[DFT-r2SCAN] InGaZnO4 (amorphous, low density, 5.53 g/cm³), O atom (bonded to 2 In and 2 Zn; 3.43 Å from the defect) at interstitial H (charge -1; as a hydroxyl; nearest metals Ga at 2.6 Å, Ga at 2.7 Å, Zn at 2.8 Å, In at 2.9 Å and In at 3.0 Å) (remark: not checked against measurements; a learned potential made the glass; metals trap two of the electrons, and in HSE06 such forms are almost never as stable as charge +1; includes a lasting rearrangement of the glass; without the cell's charged background, about 0.2 eV higher per unit of positive charge; with the core hole its sign may differ): initial-state O 1s binding-energy shift (relative to its element's mean in the defect-free film) = 0.14 eV, initial-state O 1s binding-energy shift (relative to the same atom without the defect) = -0.23 eV